rev-vdW-DF2 run on W3MoSe5Te3 in P3m1, neutral Se on the Te site (site 2 of 3), supercell of 36 atoms finished: mean outward NN displacement Δr around the defect = -0.054 angstrom, maximum host-atom displacement = 0.054 angstrom
PBE+D3(BJ) run on In4Se3S in P3m1, neutral S on the Se site (site 2 of 3), supercell of 32 atoms finished: mean outward NN displacement Δr around the defect = -0.032 angstrom, maximum host-atom displacement = 0.032 angstrom
PBEsol run on Zr4Pd2O in Fd-3m, neutral O vacancy, supercell of 28 atoms finished: mean outward NN displacement Δr around the defect = 0.037 angstrom, maximum host-atom displacement = 0.131 angstrom
LDA run on ZrTiN2 in R-3m, neutral Zr-on-Ti antisite, 28-atom cell finished: mean outward NN displacement Δr around the defect = 0.060 angstrom, maximum host-atom displacement = 0.061 angstrom
PBE run on HfNbCN in P3m1, neutral N vacancy, supercell of 36 atoms finished: mean outward NN displacement Δr around the defect = 0.036 angstrom, maximum host-atom displacement = 0.102 angstrom
r2SCAN run on MgSnN2 in R3m, neutral N vacancy (next to 3 Mg and 1 Sn), 28-atom cell finished: mean outward NN displacement Δr around the defect = 0.140 angstrom, maximum host-atom displacement = 0.260 angstrom
rev-vdW-DF2 run on WMoSeTe3 in P3m1, neutral Se vacancy, supercell of 24 atoms finished: mean outward NN displacement Δr around the defect = -0.018 angstrom, maximum host-atom displacement = 0.038 angstrom
r2SCAN run on Pt8Ge3Si5 in Cm, neutral Pt on the Ge site (site 2 of 3), supercell of 32 atoms finished: mean outward NN displacement Δr around the defect = 0.033 angstrom, maximum host-atom displacement = 0.298 angstrom
PBEsol run on 2H-silicon carbide, neutral C on the Si site, supercell of 36 atoms finished: mean outward NN displacement Δr around the defect = -0.214 angstrom, maximum host-atom displacement = 0.215 angstrom
PBE run on yttrium orthoaluminate (YAlO3) in R32, neutral Y vacancy, supercell of 40 atoms finished: mean outward NN displacement Δr around the defect = 0.185 angstrom, maximum host-atom displacement = 0.767 angstrom
PBEsol run on Co3Al2GeO8 in Imm2, neutral O vacancy (next to 2 Al and 2 Co), supercell of 28 atoms finished: mean outward NN displacement Δr around the defect = -0.080 angstrom, maximum host-atom displacement = 0.281 angstrom
PBEsol run on Zr5CN4 in R-3m, neutral Zr vacancy (site 3 of 3), 30-atom cell finished: mean outward NN displacement Δr around the defect = 0.104 angstrom, maximum host-atom displacement = 0.122 angstrom
PBE run on Mg2CdZn2O5 in R3m, neutral Cd on the Zn site (site 1 of 2), supercell of 30 atoms finished: mean outward NN displacement Δr around the defect = 0.177 angstrom, maximum host-atom displacement = 0.184 angstrom
PBEsol run on InAlAsSb in R3m, neutral In vacancy, supercell of 28 atoms finished: mean outward NN displacement Δr around the defect = -0.267 angstrom, maximum host-atom displacement = 0.320 angstrom
PBE run on Ba3CaH8 in Pm-3m, neutral Ba vacancy, 48-atom cell finished: mean outward NN displacement Δr around the defect = 0.390 angstrom, maximum host-atom displacement = 0.415 angstrom
r2SCAN run on SiGe in Ama2, neutral Ge vacancy (next to 3 Ge and 1 Si), supercell of 32 atoms finished: mean outward NN displacement Δr around the defect = -0.265 angstrom, maximum host-atom displacement = 0.354 angstrom
PBE run on rock-salt indium nitride in Fm-3m, neutral In vacancy, supercell of 32 atoms finished: mean outward NN displacement Δr around the defect = 0.166 angstrom, maximum host-atom displacement = 0.166 angstrom
PBE+D3(BJ) run on W3MoS8 in Pmm2, neutral S on the W site (site 2 of 3), supercell of 24 atoms finished: mean outward NN displacement Δr around the defect = 0.018 angstrom, maximum host-atom displacement = 0.062 angstrom
PBEsol run on TiNbC2 in P4/mmm, neutral Ti on the Nb site, supercell of 32 atoms finished: mean outward NN displacement Δr around the defect = -0.022 angstrom, maximum host-atom displacement = 0.024 angstrom
r2SCAN run on B20-type rhodium germanide, neutral Ge on the Rh site, supercell of 32 atoms finished: mean outward NN displacement Δr around the defect = 0.030 angstrom, maximum host-atom displacement = 0.202 angstrom
PBEsol run on GeSi2N4 in Imma, neutral Ge vacancy, supercell of 28 atoms finished: mean outward NN displacement Δr around the defect = 0.087 angstrom, maximum host-atom displacement = 0.095 angstrom
PBE run on Ga2AlSb3 in P3m1, neutral Ga vacancy (site 1 of 2), supercell of 24 atoms finished: mean outward NN displacement Δr around the defect = -0.260 angstrom, maximum host-atom displacement = 0.299 angstrom
r2SCAN run on ScInN2 in R-3m, neutral In vacancy, supercell of 28 atoms finished: mean outward NN displacement Δr around the defect = 0.127 angstrom, maximum host-atom displacement = 0.129 angstrom
PBEsol run on rock-salt hafnium nitride, neutral Hf vacancy, supercell of 32 atoms finished: mean outward NN displacement Δr around the defect = 0.052 angstrom, maximum host-atom displacement = 0.052 angstrom
PBEsol run on rock-salt LaAs in Fm-3m, neutral La vacancy, 54-atom cell finished: mean outward NN displacement Δr around the defect = 0.094 angstrom, maximum host-atom displacement = 0.094 angstrom
r2SCAN run on Cs2SnBrI5 in I4mm, neutral Cs vacancy, 36-atom cell finished: mean outward NN displacement Δr around the defect = 0.056 angstrom, maximum host-atom displacement = 0.221 angstrom
PBE run on TaAsO5 in P4/nmm, neutral Ta vacancy, supercell of 28 atoms finished: mean outward NN displacement Δr around the defect = -0.015 angstrom, maximum host-atom displacement = 0.094 angstrom
rev-vdW-DF2 run on TiMoS2Te2 in P3m1, neutral Ti vacancy, supercell of 24 atoms finished: mean outward NN displacement Δr around the defect = 0.005 angstrom, maximum host-atom displacement = 0.146 angstrom
r2SCAN run on Al3NPAs in Imm2, neutral Al on the P site, supercell of 30 atoms finished: mean outward NN displacement Δr around the defect = 0.165 angstrom, maximum host-atom displacement = 0.286 angstrom
r2SCAN run on half-Heusler ZrCoBi, neutral Bi on the Co site, supercell of 24 atoms finished: mean outward NN displacement Δr around the defect = 0.316 angstrom, maximum host-atom displacement = 0.320 angstrom
r2SCAN run on Mg2CdZnO4 in Cm, neutral Mg vacancy (site 2 of 2), supercell of 32 atoms finished: mean outward NN displacement Δr around the defect = 0.412 angstrom, maximum host-atom displacement = 0.713 angstrom
PBE run on NiAg2Al3 in P4/mmm, neutral Ag on the Ni site, supercell of 24 atoms finished: mean outward NN displacement Δr around the defect = 0.114 angstrom, maximum host-atom displacement = 0.114 angstrom